Simulation summary

* diffusion of the interstitial F along the (011) twin boundary in MnP-type NiSi: DFT (PBEsol) (remark: not checked against measurements; some host atoms leave their sites in the lowest form) segregation energy from the same defect in bulk NiSi (negative if bound) -0.62 eV